When the (110) surface of CsCl-type CaPd in Pm-3m (7.4 Å film) is calculated with r2SCAN, the average nearest-neighbor distance is 2.957 Å, the slab thickness d between the centres of the outermost atoms is 5.085 Å and the minimum interatomic distance is 2.871 Å.
When the (010) surface of Ca3Ga2Ge4 in C2/m (6.1 Å film) is calculated with r2SCAN, the average nearest-neighbor distance is 2.673 Å, the slab thickness d between the centres of the outermost atoms is 4.452 Å and the minimum interatomic distance is 2.451 Å.
We ran r2SCAN on a (0001)-oriented rhombohedral BaPb3 surface in R-3m (14.2 Å thick film) and found that its average nearest-neighbor distance is 3.373 Å, its slab thickness d between the centres of the outermost atoms is 11.27 Å and its minimum interatomic distance is 3.176 Å.
When a (010)-oriented monoclinic ordered In0.8Al0.2N surface in Cm (6.9 Å thick film) is calculated with HSE06, the average nearest-neighbor distance is 1.991 Å, the slab thickness d between the centres of the outermost atoms is 5.368 Å and the minimum interatomic distance is 1.792 Å.
When the (110) surface of Pb2SSe in I41/amd (10.6 Å film) is calculated with r2SCAN, the average nearest-neighbor distance is 2.883 Å, the slab thickness d between the centres of the outermost atoms is 8.623 Å and the minimum interatomic distance is 2.823 Å.
We ran HSE06 on a (100)-oriented tetragonal ordered In0.2Ga0.8P0.4As0.6 surface in I-4m2 (6.0 Å thick film) and found that its average nearest-neighbor distance is 2.427 Å, its slab thickness d between the centres of the outermost atoms is 4.484 Å and its minimum interatomic distance is 2.359 Å.
We ran r2SCAN on a (110)-oriented tetragonal Nb2WCrC2 surface in P4mm (8.9 Å thick film) and found that its average nearest-neighbor distance is 2.060 Å, its slab thickness d between the centres of the outermost atoms is 6.991 Å and its minimum interatomic distance is 1.919 Å.
We ran r2SCAN on the (10-10) surface of Zr2Ni4ZnAl in P-3m1 (10.5 Å film) and found that its average nearest-neighbor distance is 2.440 Å, its slab thickness d between the centres of the outermost atoms is 9.135 Å and its minimum interatomic distance is 2.369 Å.
We ran r2SCAN on the (110) surface of Sc8C2O in C2/m (5.6 Å film) and found that its average nearest-neighbor distance is 2.170 Å, its slab thickness d between the centres of the outermost atoms is 4.430 Å and its minimum interatomic distance is 2.104 Å.
When a (101)-oriented tetragonal CoNi5 surface in P4/mmm (9.5 Å thick film) is calculated with r2SCAN, the average nearest-neighbor distance is 2.393 Å, the slab thickness d between the centres of the outermost atoms is 8.560 Å and the minimum interatomic distance is 2.331 Å.
We ran r2SCAN on a (110)-oriented tetragonal Ca4Mg surface in P-42_1c (5.0 Å thick film) and found that its average nearest-neighbor distance is 3.554 Å, its slab thickness d between the centres of the outermost atoms is 3.031 Å and its minimum interatomic distance is 3.537 Å.
We ran PBEsol on the (11-20) surface of Y2PdAs2 in P63mc (4.2 Å film) and found that its average nearest-neighbor distance is 2.696 Å, its slab thickness d between the centres of the outermost atoms is 2.351 Å and its minimum interatomic distance is 2.550 Å.
When the (100) surface of LaGaAl3 in I4mm (6.4 Å film) is calculated with r2SCAN, the average nearest-neighbor distance is 2.750 Å, the slab thickness d between the centres of the outermost atoms is 4.562 Å and the minimum interatomic distance is 2.552 Å.
When a (010)-oriented monoclinic LiVTiSe4 surface in Cm (8.7 Å thick film) is calculated with PBEsol, the average nearest-neighbor distance is 2.428 Å, the slab thickness d between the centres of the outermost atoms is 7.703 Å and the minimum interatomic distance is 2.287 Å.
When a (110)-oriented cubic LiTaCoAl surface in F-43m (4.2 Å thick film) is calculated with r2SCAN, the average nearest-neighbor distance is 2.498 Å, the slab thickness d between the centres of the outermost atoms is 4.679 Å and the minimum interatomic distance is 2.307 Å.
We ran r2SCAN on a (11-20)-oriented rhombohedral Ba2AgCu surface in R3m (6.9 Å thick film) and found that its average nearest-neighbor distance is 2.947 Å, its slab thickness d between the centres of the outermost atoms is 4.540 Å and its minimum interatomic distance is 2.571 Å.
We ran r²SCAN+D3(BJ) on a sheet of MoSeTe in P63mc (4 layers) and found that its average nearest-neighbor distance is 2.598 Å, its height difference Δz between the highest and lowest atoms is 23.80 Å and its avg. interlayer spacing is 6.782 Å.
We ran HSE06 on a (001)-oriented monoclinic KNaZnSe2 surface in C2/c (10.8 Å thick film) and found that its average nearest-neighbor distance is 2.670 Å, its slab thickness d between the centres of the outermost atoms is 9.134 Å and its minimum interatomic distance is 2.311 Å.
We ran HSE06 on a (11-20)-oriented rhombohedral CdGa4Sb4S surface in R3m (4.3 Å thick film) and found that its average nearest-neighbor distance is 2.523 Å, its slab thickness d between the centres of the outermost atoms is 2.870 Å and its minimum interatomic distance is 2.248 Å.
When a (100)-oriented tetragonal Sc2CuGa2 surface in P4/mbm (9.7 Å thick film) is calculated with r2SCAN, the average nearest-neighbor distance is 2.608 Å, the slab thickness d between the centres of the outermost atoms is 8.597 Å and the minimum interatomic distance is 2.453 Å.
When a (010)-oriented orthorhombic Pd3Au2Al surface in Cmmm (12.4 Å thick film) is calculated with r2SCAN, the average nearest-neighbor distance is 2.660 Å, the slab thickness d between the centres of the outermost atoms is 10.58 Å and the minimum interatomic distance is 2.592 Å.
We ran r2SCAN on a (100)-oriented monoclinic In8Sn3 surface in C2/m (10.2 Å thick film) and found that its average nearest-neighbor distance is 3.107 Å, its slab thickness d between the centres of the outermost atoms is 9.433 Å and its minimum interatomic distance is 3.035 Å.
When an atomically thin sheet of monoclinic CoI3 in C2/m (thickness 1 layer) is calculated with r²SCAN+rVV10, the average nearest-neighbor distance is 2.591 Å, the height difference Δz between the highest and lowest atoms is 2.939 Å and the cell length a is 6.643 Å.
When a (010)-oriented monoclinic MgCdHgTe3 surface in Cm (9.2 Å thick film) is calculated with HSE06, the average nearest-neighbor distance is 2.768 Å, the slab thickness d between the centres of the outermost atoms is 7.429 Å and the minimum interatomic distance is 2.744 Å.